DFT-LDA run on perovskite SrTiO3:Y,Al (1 Y_Sr + 1 Al_Ti per 8 f.u.), one SQS supercell relaxed to zero stress, P1 symmetry, pseudocubic a ≤ b ≤ c (remark: the same calculation in PBEsol on the r2SCAN+rVV10 structure missed its lab check) finished: aa component of the electronic dielectric tensor = 5.94, high-frequency relative permittivity ε∞ in the b direction = 5.98, c-axis electronic dielectric constant = 5.84
r2SCAN+rVV10//rev-vdW-DF2 run on reaction chd* → cyclo[CH2CHCHCHCHCH]* + H* on Si-terminated tetragonal WSi2(112), chd: 1,3-cyclohexadiene (remark: the same calculation in rev-vdW-DF2 missed its lab check) finished: activation barrier relative to the adsorbed reactant = 1.50 eV, energy of the activated complex relative to the reactant in the gas phase = -0.82 eV
r2SCAN+rVV10 run on Pca2₁ Hf0.5Zr0.5O2 with 6.25% Sc on cation sites, compensated by vacancies on 1.56% of O sites, (001)-oriented film, ε = -3% (biaxial), one Hf15Zr15Sc2O63 special quasirandom structure, monodomain, x1 along the long cell axis, x3 along P referenced to fluorite (remark: not checked against measurements) finished: C44 = 89 GPa, C55 = 101 GPa, C66 = 146 GPa
optB88-vdW//rev-vdW-DF2 run on Mo1 Si2(001) surface (space group I4/mmm), outer planes as cut: Mo/Si/Si/Mo at depths of 0.0/1.3/2.6/3.9 Å, axes: 3.2 × 3.2 × 7.9 Å (remark: not checked against measurements) finished: surface energy (at mid-range chemical potentials) = 3.96 J/m^2
HSE06 on r2SCAN geometries run on Al1 N1 (space group P6_3mc), (10-10) cleavage through a layer of substitutional Mg on Al sites, B4 structure, planar density of magnesium atoms 1.62/nm², equivalent to 1 in 4 primitive cells of the plane, zero net cell charge, atomic layers 1.79 Å apart at the cleavage plane, each half ending in Al and N (remark: not checked against measurements; may depend on the slab's thickness) finished: segregation energy per Mg atom from the bulk to the relaxed fracture surface (negative for an embrittler) = -2.03 eV, relative change in relaxed W_sep vs. the pure crystal = -11.2 %, relaxed work of separation W_sep (both surfaces combined) = 4.15 J/m^2
ωB97X-D3(BJ) run on gas-phase abstraction Rh(acac)(cod) + OH → Rh(CH3C(O)CHC(CH2)O)(cod) + H2O, acac: acetylacetonate, cod: 1,5-cyclooctadiene finished: Hirshfeld charge of Rh in the first product = 0.34 e, length of the newly formed O–H bond in the second product = 0.96 Å, O-H Mayer BO (bond formed, product 2) = 1.00, Hirshfeld charge at the O center of the second product = -0.33 e
PBE0-D3(BJ)//ωB97X-D3(BJ) run on gas-phase dissociation SnCl4(thf) → SnCl3(thf) + Cl, thf: tetrahydrofuran (remark: not checked against measurements) finished: 0 K bond dissociation energy = 3.37 eV
optB88-vdW//rev-vdW-DF2 run on reaction Ti(NH2)(Cp)* → Ti(Cp)* + NH2* on N/Ti-terminated TiN(100) (remark: the same calculation in rev-vdW-DF2 missed its lab check) finished: activation barrier relative to the adsorbed reactant = 1.83 eV